Calculated properties

[MACE-MPA-0 (machine-learned potential)] O6PbSrTi2 (Amm2, no. 38): lowest optical phonon at the zone centre (negative if imaginary) = 20.67 cm⁻¹
[GGA-PBEsol] Ge3Ir8Si (Pmm2, no. 25): volume = 14 Å³ per atom